[PBE] NiFe2 (Fm-3m): net magnetization = 2.2 μB per atom